Simulation summary

Q: What does DFT-HSE06 give for a (0 0 1)-oriented monoclinic NiNbO4 surface [C2/m, #12] (12.2 Å film)?
A: The density of states within about 0.2 eV of the Fermi level is 0.046 states/eV per atom, the spin polarisation near the Fermi level is 100 % and the largest spin moment on one atom is 1.342 μB.

Q: What does BEEF-vdW give for orthorhombic YZrCoNiAl [Pmm2, #25]?
A: The density of states within about 0.4 eV of the Fermi level is 0.958 states/eV per atom.

Q: What does MACE-MPA-0+D3(BJ) (machine-learned potential) give for In substituting for Ge in Bi2Ge3O9 [P63/m] (1 in 6)?
A: The substitution energy is 2.12 eV.

Task: estimate the DFT-HSE06 result for tetragonal PtAg3 [I4/mmm, #139] (remark: doubtful: it includes the strain energy of another functional's geometry).
Answer: energy of formation -0.01 eV per atom

Q: What does DFT-r2SCAN give for a (0 0 1)-oriented orthorhombic Sc2InN3 surface [Cmcm, #63] (6.8 Å film)?
A: The ionization potential is 4.25 eV.

Q: What does DFT (LDA) give for a (0 1 0)-oriented monoclinic PbTiO3 surface [C2/m, #12] (3.8 Å film) (remark: doubtful: it includes the strain energy of another functional's geometry)?
A: The surface energy is 0.55 J/m².

Task: estimate the DFT-HSE06 result for a neutral missing Ni atom (site 1 of 4) in trigonal Sc3Ni8In [P3m1, #156] (36-atom cell, from the pure elements) (remark: doubtful: it includes the strain energy of another functional's geometry).
Answer: defect formation energy 1.60 eV

Task: estimate the DFT (LDA) result for a (1 0 0)-oriented orthorhombic GaAlAsSb surface [Pmm2, #25] (10.5 Å film).
Answer: ionization potential 4.90 eV

Q: What does DFT-HSE06 give for tetragonal Sr3Mn2O7 [I4/mmm, #139] (remark: not the ground state)?
A: The computed widest gap near the Fermi level is 0.848 eV, the computed gap between filled and empty levels is 0.848 eV and the largest spin moment on one atom is 2.668 μB.

Q: What does MACE-MPA-0 (machine-learned potential) give for cubic RuRh3 [Pm-3m, #221]?
A: The volume is 14.1 Å³ per atom.

Task: estimate the r2SCAN+D3(BJ) result for an ultrathin sheet of triclinic Si2Te2I [P-1, #2] (4 layers).
Answer: electron affinity 3.44 eV

Q: What does DFT-HSE06 give for the (010) surface of CoCu2Al4 [Cm] (5.5 Å film) (remark: doubtful: it includes the strain energy of another functional's geometry)?
A: The surface energy is 1.27 J/m².

Q: What does PET-OMat-S (machine-learned potential) give for tetragonal Ta2NbRu2Cu [P4mm, #99] (remark: doubtful: it relaxed to a cell whose proportions differ from the given one's by over 8%)?
A: The elastic constant C44 is 82.38 GPa, the Poisson's ratio (Hill average) is 0.381, the longitudinal speed of sound in a polycrystal is 4.773 km/s, the transverse speed of sound in a polycrystal is 2.090 km/s and the elastic Debye temperature is 280.4 K.

Q: What does DFT (LDA) give for orthorhombic CsRbInBr5 [Pmmm, #47] (remark: doubtful: it includes the strain energy of another functional's geometry)?
A: The energy of mixing from Cs2InBr5 and Rb2InBr5 in the P4/mmm structure is 0.186 meV/atom.

Q: What does DFT-r2SCAN give for ZrIrNiAl [F-43m]?
A: The density of states within about 0.4 eV of the Fermi level is 0.639 states/eV per atom.

Q: What does B1WC give for Ag3TaSSe3 [R3m]?
A: The computed widest gap near the Fermi level is 2.486 eV and the computed gap between filled and empty levels is 2.486 eV.